Calculated properties

Calculations on Zr2VCo2Cu (C2/m) with DFT-r2SCAN yield a density of 7.926 g/cm³, a mean distance to the nearest neighbour of 2.550 Å, a lattice constant a of 8.171 Å, a lattice constant b of 5.082 Å, a lattice constant c of 5.066 Å and a β of the conventional cell of 124.3 °.

Calculations on In<sub>2</sub>Ga<sub>2</sub>BAs<sub>5</sub>(11-20) (R3m, rhombohedral) (6.0 Å film) with r2SCAN+D3(BJ) yield an ionization potential of 4.8 eV.

Calculations on aluminum replacing boron (AlB) in α-molybdenum diboride (1 in 16) with rMS-RPBEl yield a density of states within about 0.4 eV of the Fermi level of 0.481 states/eV per atom.

Calculations on CsInBr3 (R-3) with DFT (LDA) yield a hole mass (harmonic mean over directions) of 0.533 m_e.